{"compound": "pristine copper (111) substrate", "system": "surface Cu atom (bonded to 9 Cu, and to Sn of the adsorbate; level with the adsorbate-free surface's top heavy atom; one of 3 alike) beside reacted Sn(NMe2)4 (split into C6H18N3Sn (on Cu) and C2H6N (on Cu)), areal coverage of 0.67 per square nanometer", "method": "r²SCAN ΔSCF on r²SCAN+rVV10 geometries", "remark": "its lab check passed, but had no case like this; other products may be lower", "Cu 2p3/2 binding energy (referenced to the Fermi level, calibrated to one measured line) [eV]": 932.85, "Cu 2p3/2 core-level shift with respect to the substrate line [eV]": 0.05, "initial-state contribution to the Cu 2p3/2 core-level shift relative to the substrate peak [eV]": -0.04, "core-hole screening contribution to the Cu 2p3/2 BE shift relative to the substrate signal [eV]": 0.09}